HISS run on tetragonal La2AgAu3Sn4 (space group #115) finished: electronic density of states near the Fermi level (within about 0.4 eV) = 0.303 states/eV per atom
PBEsol run on rhombohedral SrMgAgZn (space group #160), neutral point defect Ag_{Mg}, 32-atom host supercell finished: electronic density of states near the Fermi level (within about 0.4 eV) = 0.540 states/eV per atom
r2SCAN run on rhombohedral MgTi2C (space group #166), neutral point defect Mg_{Ti}, 28-atom host supercell finished: electronic density of states near the Fermi level (within about 0.4 eV) = 0.533 states/eV per atom
PBEsol run on Nb2MoS6, sheet finished: electronic density of states near the Fermi level (within about 0.4 eV) = 0.603 states/eV per atom
PBEsol run on Cu3Au-type NbIr3 finished: electronic density of states near the Fermi level (within about 0.4 eV) = 0.430 states/eV per atom
optB88-vdW run on monoclinic AuClF (space group #15) finished: electronic density of states near the Fermi level (within about 0.4 eV) = 0.451 states/eV per atom, E_mix (ref. AuF2 and AuCl2, both Cmce) = -1.167 meV atom⁻¹
BEEF-vdW run on orthorhombic Ti3GaC (space group #65), neutral point defect V_{C}, 30-atom host supercell finished: electronic density of states near the Fermi level (within about 0.4 eV) = 0.832 states/eV per atom
r2SCAN run on trigonal Au2Cu2Sn3Bi (space group #156), neutral point defect Sn_{Au} (next to 3 Bi, 2 Cu and 3 Sn), 32-atom host supercell finished: electronic density of states near the Fermi level (within about 0.4 eV) = 0.396 states/eV per atom